{"compound": "AsH3 on the 2×1 Si(100) surface, each dimer half OH- and half H-terminated, with the OH ends all on one side of the row", "system": "coverage 0.85 per nm², intact", "method": "r2SCAN+rVV10", "remark": "not checked against measurements", "adsorption energy (negative if bound) [eV]": -0.27}
{"compound": "C2H4 adsorbed on fluorinated monoclinic HfO2(-111), with 18.3 F per nm²", "system": "coverage 0.76 per nm², intact", "method": "ωB97M-V//r2SCAN+rVV10", "remark": "not checked against measurements; the surface is metastable, as it has a lower form", "adsorption energy (negative if bound) [eV]": -0.50}
{"compound": "CHF3 adsorption complex on an isolated two-dimensional MoS2 single layer", "system": "coverage 0.72 per nm², intact", "method": "rev-vdW-DF2//r2SCAN+rVV10", "remark": "not checked against measurements", "adsorption energy (negative if bound) [eV]": -0.16}
{"compound": "N2 on an initially clean, non-crystalline InGaZnO4 surface", "system": "coverage 0.86 per nm², intact", "method": "ωB97M-V//r2SCAN+rVV10", "remark": "not checked against measurements; one small patch, and a learned potential made the glass", "adsorption energy (negative if bound) [eV]": -0.35}
{"compound": "Si(OEt)4 adsorbed on bare Ru(0001)", "system": "coverage 0.99 per nm², intact", "method": "vdW-DF2", "remark": "the same calculation in r2SCAN+rVV10 missed its lab check", "adsorption energy (negative if bound) [eV]": -1.10}
{"compound": "Ir(EtCp)(cod) adsorbed on Al/Ir-terminated IrAl(110)", "system": "cod: 1,5-cyclooctadiene", "method": "rev-vdW-DF2", "remark": "this method missed its lab check", "adsorption energy (negative if bound) [eV]": -0.97, "formation energy (against Ir(s), CH4(g) and H2(g)) [eV]": 14.42}
{"compound": "acetylacetone (enol) adsorbed on a free sheet of graphene", "system": "coverage 0.77 per nm², intact", "method": "RPBE-D3//r2SCAN+rVV10", "adsorption energy (negative if bound) [eV]": -0.50}
{"compound": "atomic O adsorbed on hydroxylated monoclinic ZrO2(-111), with 2.3 terminal OH, 2.3 bridging OH and 2.3 H2O per nm²", "system": "coverage 0.75 per nm²", "method": "HSE06-D3//r2SCAN+rVV10", "remark": "not checked against measurements", "adsorption energy (negative if bound) [eV]": -2.42, "adsorption energy (against half a free O2 molecule) [eV]": 0.29}